First-principles data

Crystal	System	Theory	Remark	Result
amorphous SiO₂ surface bearing 4.1 OH groups per nm²	reaction O-H* + MoOF4 → O-MoOF3* + HF at a full inhibitor layer of (dimethylamino)trimethylsilane (bound by SiMe3(NMe2) + H* → SiC3H9* + C2H7N; 2.8 per nm²), lateral cell area 1.45 nm², under 10 Pa of gas	transition-state theory on ωB97M-V//r2SCAN+rVV10	not checked against measurements; an unconfirmed saddle; one patch of a glass that a learned potential made; the slab has a lower form; with estimated vibrations	log10 of the net rate per site in s⁻¹, ignoring competing reactions (250 °C) -10.5; log10 of the net rate per site in s⁻¹, ignoring competing reactions (400 °C) -8.4; log10 of the net rate per site in s⁻¹, ignoring competing reactions (550 °C) -7.1
NH₂/NH-terminated amorphous Si₃N₄ (4.3 NH₂/nm², 4.3 NH/nm²)	reaction Ru(chd)(CO)3 → Ru(chd)(CO)2* + CO (Ru(chd)(CO)3 = tricarbonyl(1,3-cyclohexadiene)ruthenium), lateral cell area 1.16 nm², under 10 Pa of gas	transition-state theory on optB88-vdW//r2SCAN+rVV10	r2SCAN+rVV10 missed its lab check on sticking probabilities; its edge-sharing tetrahedra may be unusually reactive; one patch of a glass that a learned potential made; the slab has a lower form	log10 of the net rate per site in s⁻¹, ignoring competing reactions (150 °C) -9.0; log10 of the net rate per site in s⁻¹, ignoring competing reactions (250 °C) -7.4; log10 of the net rate per site in s⁻¹, ignoring competing reactions (350 °C) -6.3; log10 of the net rate per site in s⁻¹, ignoring competing reactions (450 °C) -5.5